Computed values

amorphous Al<sub>2</sub>O<sub>3</sub> with a surface fluorine density of 7.2 nm⁻², Cl atom (bonded to Ta; Cl-Ta 2.33 Å) of intact adsorbed TaCl5, coverage 0.90 per nm² / r²SCAN on r²SCAN+rVV10 geometries (remark: one small patch, and a learned potential made the glass; the surface is metastable, as it has a lower form; a bond of the surface opens) / Bader atomic charge q(Cl) in the electronic ground state -0.54 e / Bader charge on Cl in the core-hole state, including the charge of the hole 0.10 e / Bader electrons gained by the adsorbate upon core-hole creation (overestimates the charge transfer) 0.18
OH-terminated α-cristobalite SiO<sub>2</sub>(101) bearing 4.9 single Si–OH groups per square nanometer, Cl atom (in Cl2OV; bonded to V; one of 2 alike) of the adsorbed product of the step O-H* + VOCl3 → O-VOCl2* + HCl, coverage 0.61 per nm² / r²SCAN on r²SCAN+rVV10 geometries (remark: the product may have lower forms) / Bader atomic charge q(Cl) in the electronic ground state -0.44 e / Bader charge on Cl in the core-hole state, including the charge of the hole 0.15 e / Bader electrons gained by the adsorbate upon core-hole creation (overestimates the charge transfer) 0.21